Calculated properties

Within HISS, ScNi$_{4}$Cu [F$\bar{4}$3m] is found to have a lowest optical phonon at the zone centre (negative if imaginary) of 123.3 cm⁻¹.

Mn$_{3}$Rh [Pm$\bar{3}$m] (+2.25% biaxial strain in the (001) plane, other dimensions held) was studied in LDA (VWN), where its net moment equals 0.0 μB per atom.

Within r2SCAN, BaAl2H2 [P-3m1] (on the lattice of BaGa2H2) (remark: doubtful) is found to have a resistivity from phonons at 300 K (in the basal plane) of 25.79 μΩ cm, a resistivity from phonons at 300 K (along c) of 39.73 μΩ cm, an electron-phonon coupling constant λ of 0.086 and an electrons' mean free path at 300 K of 34.90 nm.

CaLaSe$_{2}$ [R$\bar{3}$m] was studied in SevenNet-l3i5 (machine-learned potential), where its lowest optical phonon at the zone centre (negative if imaginary) equals 99.19 cm⁻¹.

YNiCuSi2 [I-4m2] was studied in MACE-MPA-0 (machine-learned potential), where its energy of formation equals -0.7 eV per atom.

Sr$_{2}$IrGe [R3m] (on the lattice of Sr2NiGe) was studied in LAK, where its density of states within about 0.2 eV of the Fermi level equals 0.770 states/eV per atom and its mean Fermi velocity equals 4.314 10⁵ m/s.

Within LDA, InAl3AsSb3 [R3m] is found to have a transverse speed of sound in a polycrystal of 2.565 km/s and an elastic Debye temperature of 279.8 K.

Within HLE16, MgCdSi$_{2}$Sb$_{2}$P$_{2}$ [C2] (remark: doubtful) is found to have a mean electronic relative permittivity of 9.617 and a long-wavelength refractive index (mean over directions) of 3.101.